Calculated properties

formula  symmetry  system  theory  remark  result
ordered MoS1.5Te0.5  -  W atom occupying a Mo lattice site (next to 4 S and 2 Te) in a sheet, 1 in 12  HSE06  doubtful  valence band maximum below the vacuum level 6.42 eV
HfNH  F-43m  -  LDA  -  theoretical smallest valence-to-conduction band gap at the same k-point 2.032 eV
V2MoFe  P4/mmm  neutral Mo vacancy, 32-atom cell  r2SCAN  -  average nearest-neighbor outward relaxation at the defect site -0.070 Å; maximum change in position of a host atom 0.072 Å
ZrTi2Pt3Si3  P3m1  As atom occupying a Si lattice site (site 1 of 3), 1 in 12  HSE06  doubtful: it includes the strain energy of another functional's geometry  substitutional energy 1.28 eV
PdPtGe (1 0 0)  P4/nmm  9.6 Å film  WC+SOC  doubtful  electronic DOS in a window of about ±0.2 eV centered on the Fermi energy 0.408 states/eV per atom
TiRuSi (0 1 0)  Pnma  7.9 Å film  mTASK  -  work function φ 4.11 eV
Ti6Ni7Al16  Fm-3m  Co atom occupying a Ni lattice site (site 1 of 2), 1 in 7  LDA  doubtful: it includes the strain energy of another functional's geometry  substitutional energy 0.00 eV
GeTiSe3  R-3  two-dimensional crystal, 1 layer  LDA  doubtful: it includes the strain energy of another functional's geometry  formation enthalpy -0.62 eV/atom
Cr2GaN  R3m  -  PBEsol  without LO-TO splitting  ω_max(Γ) 565 cm^-1
SnN2  Pa-3  neutral N vacancy, 24-atom cell  SOGGA  -  theoretical gap between the highest occupied and lowest unoccupied levels 0.000 eV
CaRh2Si2  I4/mmm  Ge atom occupying a Si lattice site, 1 in 10  HSE06  -  electronic DOS in a window of about ±0.4 eV centered on the Fermi energy 0.249 states/eV per atom
rock-salt PbTe  Fm-3m  vanadium atom occupying a Pb lattice site, 1 in 16  r²SCAN+rVV10  -  total spin magnetic moment of the cell 3 μ_B; maximum local spin moment 2.837 μ_B
Cu2ZnSiS2Se2  C2  -  r2SCAN  -  polycrystalline shear modulus in the Voigt-Reuss-Hill approximation 34.76 GPa; Hill Young's modulus EH 91.03 GPa; VRH Poisson's ratio 0.309
TiTaRu2  Cmmm  -  PBEsol  -  electronic DOS in a window of about ±0.4 eV centered on the Fermi energy 0.849 states/eV per atom
BaSr2Zn  P4mm  neutral Zn vacancy, 32-atom cell  PBEsol  -  electronic DOS in a window of about ±0.4 eV centered on the Fermi energy 1.099 states/eV per atom
Ba2Sr3InGa5  P-6m2  Cd atom occupying a Ga lattice site (3-fold site), 1 in 20  PET-OMAD-S (machine-learned potential)  -  substitutional energy 0.45 eV
Li6S2Se  C2/m  O atom occupying a S lattice site, 1 in 8  PBEsol  -  substitutional energy -0.40 eV
TiMoReS6  -  neutral Mo-on-S antisite (next to 1 Re and 2 Ti) in a sheet, 27-atom cell  optB88-vdW  doubtful  work function φ 4.98 eV
FeTi2O5  P-1  S atom occupying an O lattice site (next to 2 Fe and 2 Ti), 1 in 20  PBEsol  doubtful: it relaxed to a cell whose proportions differ from the given one's by over 8%  substitutional energy 3.34 eV
U3O8  Cmmm  (100) surface, 10.4 Å film  PBEsol  -  γ_surf 0.62 J/m²
Au8AgIn2  Immm  -  r2SCAN  -  electronic DOS in a window of about ±0.4 eV centered on the Fermi energy 0.307 states/eV per atom
TaRh  P4/nmm  (001) surface, 17.9 Å film  r2SCAN  -  mean nearest-neighbor separation 2.602 Å; z_max − z_min of the slab's atomic positions 15.92 Å; minimum distance between any two atoms 2.512 Å
SrAgCu  P-6m2  -  PBEsol  -  elastic stiffness constant C13 33.24 GPa; elastic stiffness constant C33 50.09 GPa; elastic stiffness constant C44 24.65 GPa; VRH Poisson's ratio 0.312; polycrystalline longitudinal sound velocity 3.528 km/s; transverse acoustic velocity vT in polycrystalline form 1.843 km/s
BaSr2CaZr2Ti2O12  R3m  -  PBEsol  -  mean atomic volume 13.1 Å3/atom
NiIn6Bi2  P-62m  (10-10) surface, 6.9 Å film  HSE06  doubtful  electronic DOS in a window of about ±0.2 eV centered on the Fermi energy 0.362 states/eV per atom
NiSO4  Cmcm  neutral Ni self-interstitial, 36-atom cell, from the pure elements  r2SCAN  not the ground state; doubtful  E_form 3.12 eV
Ti4CrN5  R-3m  neutral Ti vacancy (site 1 of 2), 40-atom cell  PBEsol  -  average nearest-neighbor outward relaxation at the defect site 0.059 Å; maximum change in position of a host atom 0.080 Å
CaLa6Te8  I4/mmm  neutral La vacancy, 30-atom cell  r2SCAN  -  average nearest-neighbor outward relaxation at the defect site -0.019 Å; maximum change in position of a host atom 0.064 Å
SrPdIn4  Cmcm  -  r²SCAN+SOC  -  mean atomic volume 24.7 Å3/atom
ferroelectric RbH2PO4  -  S atom occupying an O lattice site (next to 1 H and 1 P), 1 in 16  r2SCAN  doubtful  mean distance between the dopant and its 2 nearest neighbours 1.969 Å
TaNb14Sb  P4/mmm  neutral Nb vacancy (site 1 of 5), 32-atom cell  PBEsol  -  electronic DOS in a window of about ±0.4 eV centered on the Fermi energy 1.129 states/eV per atom
LiRuO3  R-3c  Na atom occupying a Li lattice site, 1 in 8  HSEsol+SOC  doubtful: a missing or small moment may come from starting with too little spin, or none  electronic DOS in a window of about ±0.4 eV centered on the Fermi energy 0.301 states/eV per atom